Calculated properties

Task: estimate the r²SCAN result for an added Hf atom in Al3Hf [I4/mmm] (having taken the site of one Al, which it pushed off, D022 structure).
Answer: point-defect relaxation volume from a 256-site supercell calculation 25.3 Å3 and d_min(defect–Hf) 2.88 Å

Task: estimate the DD-r2SCAN result for the (Mo_In–Zn_In) defect complex in bixbyite In2O3 [Ia-3, No. 206] (global-minimum configuration found for each charge state) (remark: not checked against measurements).
Answer: relaxation volume of the defect with charge +2, electron chemical potential at the VBM -4.4 Å3, defect relaxation volume in charge state +2 at E_F = E_CBM 7.0 Å3, minimum dE_f/dε over defect orientations for biaxial tensile strain in the (001) plane, q = +2, E_F at the VBM 18 meV/%, maximum dE_f/dε over defect orientations for biaxial tensile strain in the (001) plane, q = +2, E_F at the VBM 76 meV/%, strain sensitivity of the defect formation energy under [110] uniaxial tensile stress, signed minimum over orientations (q = +2, Fermi level at VBM) -13 meV/% and upper limit over orientations of the formation energy vs. tensile strain slope, uniaxial stress along [110], charge +2, Fermi energy at the valence band edge 34 meV/%

Q: What does HSE06 give for the (Hf_Al–V_Al) defect complex in alpha-Al2O3 [R-3c, No. 167] (global-minimum configuration found for each charge state) (remark: not checked against measurements)?
A: The relaxation volume of the defect with charge -2, electron chemical potential at the VBM is 14.1 Å3, the defect relaxation volume in charge state -2 at E_F = E_CBM is -2.4 Å3, the formation energy shift per percent of tensile biaxial (001) strain, q = -2, at E_F = E_V is -398 meV/%, the strain sensitivity of the defect formation energy under [100] uniaxial tensile stress, signed minimum over orientations (q = -2, Fermi level at VBM) is -168 meV/% and the upper limit over orientations of the formation energy vs. tensile strain slope, uniaxial stress along [100], charge -2, Fermi energy at the valence band edge is -90 meV/%.

Q: What does r²SCAN give for phosphorus replacing silicon neighboring vanadium replacing silicon in 4H-SiC (global-minimum configuration found for each charge state) (remark: not checked against measurements)?
A: The relaxation volume in charge state 0 is 3.2 Å3, the rate of change of formation energy with (001) in-plane biaxial tensile strain at charge 0 is -121 meV/%, the strain sensitivity of the defect formation energy under [100] uniaxial tensile stress, signed minimum over orientations (q = 0) is -64 meV/% and the strain sensitivity of the defect formation energy under [100] uniaxial tensile stress, signed maximum over orientations (q = 0) is -37 meV/%.

Task: estimate the r²SCAN result for Sn on Hf's site next to interstitial N in monoclinic HfO2 [P21/c] (in its lowest form at each charge) (remark: not checked against measurements).
Answer: relaxation volume of the defect with charge -1, electron chemical potential at the VBM 4.3 Å3, defect relaxation volume in charge state -1 at E_F = E_CBM 3.4 Å3, formation energy shift per percent of tensile biaxial (001) strain, q = -1, at E_F = E_V -149 meV/% and formation energy change per unit tensile strain under [100] uniaxial stress, q = -1, E_F at the valence band maximum -46 meV/%

Task: estimate the r²SCAN result for F bound to the B vacancy in hexagonal HfB2 [P6/mmm, No. 191] (3 Hf and 4 B around the fluorine atom) (remark: rough, from a coarse k-mesh).
Answer: Ω_rel 9.3 Å3

Task: estimate the r²SCAN result for the (Pt_Si–S_Si) defect complex in diamond cubic Si [Fd-3m, No. 227] (global-minimum configuration found for each charge state).
Answer: relaxation volume of the defect with charge +1, electron chemical potential at the VBM -3.8 Å3, defect relaxation volume in charge state +1 at E_F = E_CBM -6.6 Å3, minimum dE_f/dε over defect orientations for biaxial tensile strain in the (001) plane, q = +1, E_F at the VBM -18 meV/%, maximum dE_f/dε over defect orientations for biaxial tensile strain in the (001) plane, q = +1, E_F at the VBM 53 meV/%, strain sensitivity of the defect formation energy under [110] uniaxial tensile stress, signed minimum over orientations (q = +1, Fermi level at VBM) -35 meV/% and upper limit over orientations of the formation energy vs. tensile strain slope, uniaxial stress along [110], charge +1, Fermi energy at the valence band edge 84 meV/%

Task: estimate the RPBE result for the point defect Co_Ta in rocksalt TaC (remark: not checked against measurements).
Answer: Ω_rel -2.0 Å3, m_loc (solute) 1.7 μ_B, total magnetization change on defect formation 2.1 μ_B, formation energy sensitivity to equibiaxial tensile strain in the (001) plane, ∂E_form/∂ε 65 meV/% and dE_f/dε (uniaxial stress ∥ [100], tensile ε > 0) 28 meV/%

Task: estimate the r²SCAN result for B on Mg's site next to Na on Mg's site in MgO [Fm-3m] (in its lowest form at each charge) (remark: not checked against measurements).
Answer: relaxation volume in charge state 0 6.1 Å3, lower bound over defect orientations of the formation energy change per unit tensile biaxial strain in the (001) plane, defect charge 0 -95 meV/%, maximum dE_f/dε over defect orientations for biaxial tensile strain in the (001) plane, charge state 0 -76 meV/%, strain sensitivity of the defect formation energy under [110] uniaxial tensile stress, signed minimum over orientations (q = 0) -74 meV/% and strain sensitivity of the defect formation energy under [110] uniaxial tensile stress, signed maximum over orientations (q = 0) 2 meV/%

Task: estimate the HSE06 result for the (Te_P–V_Ga) defect complex in zincblende GaP [F-43m, No. 216] (global-minimum configuration found for each charge state) (remark: not checked against measurements).
Answer: relaxation volume of the defect with charge -1, electron chemical potential at the VBM 1.0 Å3, defect relaxation volume in charge state -1 at E_F = E_CBM 4.2 Å3, minimum dE_f/dε over defect orientations for biaxial tensile strain in the (001) plane, q = -1, E_F at the VBM -7 meV/%, maximum dE_f/dε over defect orientations for biaxial tensile strain in the (001) plane, q = -1, E_F at the VBM -5 meV/%, strain sensitivity of the defect formation energy under [110] uniaxial tensile stress, signed minimum over orientations (q = -1, Fermi level at VBM) -34 meV/% and upper limit over orientations of the formation energy vs. tensile strain slope, uniaxial stress along [110], charge -1, Fermi energy at the valence band edge 27 meV/%

Task: estimate the r²SCAN result for interstitial O next to a vacancy of Ti in Ti5Si3 [P63/mcm] (vacancy on the 4d Ti site) (remark: only metastable, as the same atoms are lower as a pair).
Answer: point-defect relaxation volume from a 192-site supercell calculation -1.1 Å3, d_min(defect–Si) 1.72 Å and d(O–vac) 1.39 Å

Q: What does HSE06 give for the (As_Si–Zr_Si) defect complex in low quartz (SiO2) (global-minimum configuration found for each charge state) (remark: not checked against measurements)?
A: The relaxation volume of the defect with charge +1, electron chemical potential at the VBM is 16.4 Å3, the defect relaxation volume in charge state +1 at E_F = E_CBM is 33.2 Å3, the formation energy shift per percent of tensile biaxial (001) strain, q = +1, at E_F = E_V is -55 meV/%, the strain sensitivity of the defect formation energy under [100] uniaxial tensile stress, signed minimum over orientations (q = +1, Fermi level at VBM) is -60 meV/% and the upper limit over orientations of the formation energy vs. tensile strain slope, uniaxial stress along [100], charge +1, Fermi energy at the valence band edge is 37 meV/%.